DFT results

According to r²SCAN+D4, RbO$_2$Cl (Cmcm) (-1% biaxial strain in the (001) plane) has a volume of 19.4 Å³/atom. At the r²SCAN+D3(BJ) level, PtPdTe3S (P3m1) shows a lowest optical phonon at the zone centre (negative if imaginary) of 40.74 cm⁻¹.